Computed values

HSE predicts that Cu₃TaTe₂Se₂ (space group Cmm2) (temperature: 300) has a κL along the highest-κL direction (BTE, HSE06, 300 K) of 3.57 W m-1 K-1, a κL,avg (300 K, isotopically pure, BTE, HSE06) of 3.53 W m-1 K-1, a τ_4ph⁻¹/τ_tot⁻¹ for heat-carrying phonons at T = 300 K (HSE06, Boltzmann equation) of 8.1 %, a thermal-conductivity-weighted median phonon mean free path at 300 K from HSE06 BTE calculations of 74.4 nm, a κL along a at 300 K (HSE06, BTE) of 3.56 W m-1 K-1 and a BTE-calculated LTC along the b axis at 300 K using HSE06 of 3.57 W m-1 K-1.
HSE predicts that ZnCN2 (space group I-42d) (temperature: 300) has a κL along the highest-κL direction (BTE, HSE06, 300 K) of 8.00 W m-1 K-1, a κL,avg (300 K, isotopically pure, BTE, HSE06) of 7.72 W m-1 K-1, a τ_4ph⁻¹/τ_tot⁻¹ for heat-carrying phonons at T = 300 K (HSE06, Boltzmann equation) of 29.2 %, a thermal-conductivity-weighted median phonon mean free path at 300 K from HSE06 BTE calculations of 58.8 nm, a κL along a at 300 K (HSE06, BTE) of 7.37 W m-1 K-1 and a BTE-calculated LTC along the b axis at 300 K using HSE06 of 7.37 W m-1 K-1.
HSE predicts that Lu₂WO₆ (space group P2/c) (temperature: 300) has a κL along the highest-κL direction (BTE, HSE06, 300 K) of 5.06 W m-1 K-1, a κL,avg (300 K, isotopically pure, BTE, HSE06) of 4.51 W m-1 K-1, a τ_4ph⁻¹/τ_tot⁻¹ for heat-carrying phonons at T = 300 K (HSE06, Boltzmann equation) of 4.8 %, a thermal-conductivity-weighted median phonon mean free path at 300 K from HSE06 BTE calculations of 45.6 nm, a κL along a at 300 K (HSE06, BTE) of 4.36 W m-1 K-1 and a BTE-calculated LTC along the b axis at 300 K using HSE06 of 5.06 W m-1 K-1.
HSE predicts that PbAl₂O(BO₃)₂ (space group R32) has a κL along the highest-κL direction (BTE, HSE06, 300 K) of 2.36 W m-1 K-1.
HSE gives Cd3BeS4 (space group I-42m) a κL along the highest-κL direction (BTE, HSE06, 300 K) of 7.64 W m-1 K-1.
As measured, LuVO4 (I41/amd) has a thermal conductivity of 9.77 W/(m K) (zircon type, along c). HSE gives zircon-type lutetium vanadate (space group I4₁/amd) (temperature: 300) a κL along the highest-κL direction (BTE, HSE06, 300 K) of 7.39 W m-1 K-1, a κL,avg (300 K, isotopically pure, BTE, HSE06) of 6.45 W m-1 K-1, a τ_4ph⁻¹/τ_tot⁻¹ for heat-carrying phonons at T = 300 K (HSE06, Boltzmann equation) of 7.0 %, a thermal-conductivity-weighted median phonon mean free path at 300 K from HSE06 BTE calculations of 26.5 nm, a κL along a at 300 K (HSE06, BTE) of 5.97 W m-1 K-1 and a BTE-calculated LTC along the b axis at 300 K using HSE06 of 5.97 W m-1 K-1.
HSE predicts that monoclinic holmium sesquioxide has a κL along the highest-κL direction (BTE, HSE06, 300 K) of 4.87 W m-1 K-1.
HSE gives ZrGeO4 (space group I41/a) a κL along the highest-κL direction (BTE, HSE06, 300 K) of 14.99 W m-1 K-1.
HSE predicts that GeMo2O8 (space group P2/c) has a κL along the highest-κL direction (BTE, HSE06, 300 K) of 7.81 W m-1 K-1.
HSE predicts that AgCd2AlS4 (space group I-42m) has a κL along the highest-κL direction (BTE, HSE06, 300 K) of 2.92 W m-1 K-1 and a ΔκL/κL from natural to isotopically pure composition (HSE06, 300 K) of 0.5 %.
HSE gives CuScTe₂ (space group R3m) a κL along the highest-κL direction (BTE, HSE06, 300 K) of 4.04 W m-1 K-1.
HSE gives Sm₂MgPtO₆ (space group P2₁/c) a κL along the highest-κL direction (BTE, HSE06, 300 K) of 5.78 W m-1 K-1.
HSE predicts that HgCdS₂ (space group P3m1) (temperature: 300) has a κL along the highest-κL direction (BTE, HSE06, 300 K) of 3.65 W m-1 K-1, a κL,avg (300 K, isotopically pure, BTE, HSE06) of 3.34 W m-1 K-1, a τ_4ph⁻¹/τ_tot⁻¹ for heat-carrying phonons at T = 300 K (HSE06, Boltzmann equation) of 33.0 %, a thermal-conductivity-weighted median phonon mean free path at 300 K from HSE06 BTE calculations of 34.3 nm, a κL along a at 300 K (HSE06, BTE) of 3.65 W m-1 K-1 and a BTE-calculated LTC along the b axis at 300 K using HSE06 of 3.65 W m-1 K-1.
HSE predicts that YMoO3 (space group Pnma) (temperature: 300) (remark: without scattering by spins) has a κL along the highest-κL direction (BTE, HSE06, 300 K) of 3.11 W m-1 K-1, a κL,avg (300 K, isotopically pure, BTE, HSE06) of 2.48 W m-1 K-1, a κL along a at 300 K (HSE06, BTE) of 3.11 W m-1 K-1, a BTE-calculated LTC along the b axis at 300 K using HSE06 of 2.20 W m-1 K-1 and a lattice thermal conductivity along the c axis at 300 K (BTE, HSE06) of 2.08 W m-1 K-1.
HSE gives iron diboride (FeB₂) (space group Pnma) a κL along the highest-κL direction (BTE, HSE06, 300 K) of 57.29 W m-1 K-1.
HSE gives HfNF (space group P2₁/c) (temperature: 300) a κL along the highest-κL direction (BTE, HSE06, 300 K) of 6.45 W m-1 K-1, a κL,avg (300 K, isotopically pure, BTE, HSE06) of 4.71 W m-1 K-1, a τ_4ph⁻¹/τ_tot⁻¹ for heat-carrying phonons at T = 300 K (HSE06, Boltzmann equation) of 11.2 %, a thermal-conductivity-weighted median phonon mean free path at 300 K from HSE06 BTE calculations of 3.6 nm, a κL along a at 300 K (HSE06, BTE) of 2.55 W m-1 K-1 and a BTE-calculated LTC along the b axis at 300 K using HSE06 of 5.11 W m-1 K-1.
HSE predicts that zinc-blende magnesium monosulfide has a κL along the highest-κL direction (BTE, HSE06, 300 K) of 42.40 W m-1 K-1 and a ΔκL/κL from natural to isotopically pure composition (HSE06, 300 K) of 6.1 %.
HSE predicts that Mg₃CdO₄ (space group Pmn2₁) has a κL along the highest-κL direction (BTE, HSE06, 300 K) of 25.71 W m-1 K-1 and a ΔκL/κL from natural to isotopically pure composition (HSE06, 300 K) of 4.0 %.
HSE06+D3 gives Ge₃AsP₂ (space group C2/m) (temperature: 300) a κL along the highest-κL direction (BTE, HSE06, 300 K) of 32.82 W m-1 K-1, a κL,avg (300 K, isotopically pure, BTE, HSE06) of 20.18 W m-1 K-1, a τ_4ph⁻¹/τ_tot⁻¹ for heat-carrying phonons at T = 300 K (HSE06, Boltzmann equation) of 5.6 %, a thermal-conductivity-weighted median phonon mean free path at 300 K from HSE06 BTE calculations of 97.6 nm, a κL along a at 300 K (HSE06, BTE) of 8.86 W m-1 K-1 and a BTE-calculated LTC along the b axis at 300 K using HSE06 of 32.82 W m-1 K-1.
HSE predicts that Sc₆IrO₁₂ (space group R3̄) (temperature: 300) (remark: without scattering by spins) has a κL along the highest-κL direction (BTE, HSE06, 300 K) of 7.47 W m-1 K-1, a κL,avg (300 K, isotopically pure, BTE, HSE06) of 6.48 W m-1 K-1, a κL along a at 300 K (HSE06, BTE) of 5.98 W m-1 K-1, a BTE-calculated LTC along the b axis at 300 K using HSE06 of 5.98 W m-1 K-1 and a lattice thermal conductivity along the c axis at 300 K (BTE, HSE06) of 7.47 W m-1 K-1.
HSE gives HoBiS3 (space group R3c) a κL along the highest-κL direction (BTE, HSE06, 300 K) of 1.67 W m-1 K-1.
HSE gives MgZnSnO₄ (space group Imma) a κL along the highest-κL direction (BTE, HSE06, 300 K) of 23.07 W m-1 K-1.
HSE predicts that beta′-MoO3 (space group P21/c) (temperature: 300) has a κL along the highest-κL direction (BTE, HSE06, 300 K) of 7.51 W m-1 K-1, a κL,avg (300 K, isotopically pure, BTE, HSE06) of 4.82 W m-1 K-1, a τ_4ph⁻¹/τ_tot⁻¹ for heat-carrying phonons at T = 300 K (HSE06, Boltzmann equation) of 14.5 %, a thermal-conductivity-weighted median phonon mean free path at 300 K from HSE06 BTE calculations of 4.2 nm, a κL along a at 300 K (HSE06, BTE) of 7.51 W m-1 K-1 and a BTE-calculated LTC along the b axis at 300 K using HSE06 of 3.07 W m-1 K-1.
HSE gives cuprite (red copper oxide) a κL along the highest-κL direction (BTE, HSE06, 300 K) of 8.02 W m-1 K-1.